First-principles data

## ordered Hf0.6Zr0.4O2 (I4/mmm), ε_biax = -1.5% in the (001) plane
r2SCAN meta-GGA results
strain-induced change in total energy: 10.82 meV atom⁻¹
avg. in-plane stress (+ = tension): -10.50 GPa